First-principles data

- InNaO2 in R-3m: r2SCAN heat of formation -1.9 eV atom⁻¹
- SrN2O6 in Pa-3, mobile holes (h⁺): HSE06 + SOC (remark: The holes are so heavy that they may hop rather than move in bands, which the calculation assumes) Seebeck coefficient at 900 K and a carrier concentration of 1e+18 cm⁻³ 862 uV/K, Seebeck coefficient at 900 K and a carrier concentration of 1e+19 cm⁻³ 664 uV/K, Seebeck coefficient at 900 K and a carrier concentration of 1e+20 cm⁻³ 465 uV/K, Seebeck coefficient at 900 K and a carrier concentration of 1e+21 cm⁻³ 266 uV/K